Simulation summary

Mg2Zn3O5 (R3m); MACE-MPA-0 (machine-learned potential); E$_f$ -2.04 eV per atom
ordered In$_{0.5}$Ga$_{0.5}$S$_{0.5}$Se$_{0.5}$ (R3m), two-dimensional structure, 1 layer; rSCAN (remark: doubtful: it includes the strain energy of another functional's geometry); E$_f$ -0.69 eV per atom